First-principles data

r2SCAN+rVV10 predicts that GaMe3 adsorbed on a free monolayer of MoS2 (intact molecule, surface coverage 0.72 nm^-2) has a shortest nonbonded distance from adsorbate Ga to surface S of 3.02 Å.